Calculations on the point defect Ca_Ga in monoclinic Ga2O3 (charge 0, spin 1/2, on the Ga site with 6 O at a mean 2.00 Å, about C1 symmetry, nucleus: Ca with 6 O at 2.14 to 2.32 Å, part of the defect, 2.32 Å from the atom with the most spin) with HSE06 hybrid DFT (remark: the isotropic part lacks core polarization) yield a smallest-magnitude principal value of the ⁴³Ca hyperfine tensor of 1.34 MHz, a principal ⁴³Ca hyperfine coupling of middle magnitude of 2.64 MHz and a ⁴³Ca hyperfine tensor eigenvalue of largest absolute value of 2.73 MHz. Calculations on the Ca_Hf–N_O pair in monoclinic HfO2 in P2_1/c, no. 14 (charge +1, spin 1, on the O site with 3 Hf at a mean 2.08 Å, about C1 symmetry, nucleus: Ca with 6 O at 2.14 to 2.43 Å and 1 N at 2.37 Å, part of the defect, 2.37 Å from the atom with the most spin) with HSE06 hybrid DFT (remark: the isotropic part lacks core polarization) yield a smallest-magnitude principal value of the ⁴³Ca hyperfine tensor of 1.00 MHz, a principal ⁴³Ca hyperfine coupling of middle magnitude of 1.05 MHz and a ⁴³Ca hyperfine tensor eigenvalue of largest absolute value of -1.70 MHz.